Computed values

(Zn + W)-doped rutile TiO$_{2}$ (8-f.u. cell, Ti sites substituted with 1 Zn and 1 W), clamped single-domain crystal at 0 K, lowest-energy atomic arrangement found, optimized at zero stress, space group Cm, referred to ideal rutile axes a ≤ b by LDA (remark: the same calculation in r2SCAN+rVV10 missed its lab check; functionals give different space groups; the cell is polar, so this may be a frozen ferroelectric's response; undoped rutile TiO2 comes out much too soft) => minimum principal static relative permittivity 76.3, second-largest principal static dielectric constant 101, ε$_{static}$ (largest eigenvalue) 160